glassy InGaZnO4, O atom (neighbours Zn at 1.87 Å (which has 4 O), In at 2.07 Å (6 O), In at 2.18 Å (5 O), In at 2.60 Å (6 O)), pristine structure from quench run 2, 1 eV line broadening, absolute energy scale set by the measured peak of ZnO / r2SCAN with half a core hole (remark: not checked against measurements; a learned potential made the glass) / O K-edge σ_abs at peak 1 of 3: 1.13 Mb / O K-edge absorption cross section at the 2nd of 3 peaks: 0.77 Mb / O K-edge XANES peak cross-section (peak 3 of 3): 0.89 Mb